DFT results

[mBEEF] RbK2NbO4 in I-42m: calculated energy band gap = 4.35 eV
[DFT-HSE06] ordered NaSe0.75S0.25 in P3m1, No. 156: effective mass of electrons = 0.39 m_e
[WC] Se2Te, atomically thin sheet: electron affinity (EA) = 3.90 eV
[TM] LuO3Sc in Pnma, No. 62, (100) facet, t_film = 8.4 Å (remark: doubtful: it includes the strain energy of another functional's geometry): surface energy = 1.58 J m⁻²
[DFT-r2SCAN] NbW2Mo2S10, neutral S vacancy (next to 2 Mo and 1 Nb) in a sheet, 30-atom cell, from the pure elements (remark: doubtful: it includes the strain energy of another functional's geometry): ΔEf = 2.84 eV
[mBEEF] Ti5TaAl6 in Cmmm, V substituting for Ti (next to 8 Al, 1 Ta and 3 Ti), 1 in 15: DOS within ~0.4 eV of EF = 0.692 states/eV per atom
[SevenNet-0 (machine-learned potential)] MgLaPd2Al in P4/nmm, (100) surface, 8.5 Å film: surface energy = 0.83 J m⁻²
[DFT-HSE06] Ag2Al9Ca3 in C2/m, No. 12: DOS within ~0.4 eV of EF = 0.202 states/eV per atom
[DFT-PBEsol] Pt2Si3 in P63/mmc, No. 194, point defect Fe_Si (6-fold site), 4.17% Fe substitution: DOS within ~0.4 eV of EF = 0.305 states/eV per atom, spin polarisation in the vicinity of the Fermi level = -3.68 %, net magnetic moment of the simulation cell (spin only) = 3.075 Bohr magnetons, maximum local spin moment = 2.995 Bohr magnetons
[rVV10] F8Ge2Sn in C2/m, No. 12, atomically thin sheet, 1 ML: electron affinity (EA) = 4.07 eV
[DFT-PBEsol] Pt2Si2TiZr in Pmc21, No. 26, (010) facet, t_film = 7.4 Å: calculated energy band gap = 0.00 eV
[DFT-PBEsol] Hf4ZnInN2 in P-6m2, neutral In-on-Zn antisite, 32-atom cell, from the pure elements: ΔEf = -0.32 eV
[DFT-r2SCAN] RhSnZn in F-43m, No. 216, (110) facet, t_film = 4.3 Å: surface energy = 1.07 J m⁻²
[DFT-r2SCAN] NaBa3RuO6 in R-3c, Y substituting for Ba, 1 in 12 (remark: not the ground state): ΔE_sub = -1.23 eV
[DFT-r2SCAN] LaPtAuAl2, (100) film, about 9 Å thick (on the ordered crystal's own axes), with Cd for the outermost Al: DOS within ~0.2 eV of EF = 0.616 states/eV per atom
[DFT-HSE06] NiRu4V3 in I4/mmm, No. 139, (100) facet, t_film = 6.3 Å: calculated energy band gap = 0.00 eV